Computed values

| compound | symmetry | method | result |
|---|---|---|---|
| CaCd₃Ti₂Sn₂O₁₂(110) surface | P1, triclinic | r2SCAN meta-GGA | surface energy γ 1.3 J/m^2 |
| ScSeS | P1̄, triclinic | r2SCAN meta-GGA | maximum directional lattice thermal conductivity at 300 K from the Boltzmann transport equation with r2SCAN 3.24 W/m-K |